First-principles data

Calculations on γ-CuBr [F-43m] (+3% biaxial strain in the (001) plane) with rev-vdW-DF2 yield a strain-induced change in total energy of 3.395 meV atom⁻¹ and an avg. in-plane stress (+ = tension) of 0.792 GPa.

Calculations on ordered Ta0.5Nb0.5S2 [P-3m1] with PBE+D3(BJ) yield a volume per atom of 18.4 A^3/atom.

Calculations on ScLaInAlO6 [R3] with LDA yield a heat of formation of -3.27 eV per atom.

Calculations on WTiGe2 [Pmm2] (under uniaxial strain of -0.75% in the [001] direction) with PBEsol yield a volume per atom of 15.3 A^3/atom.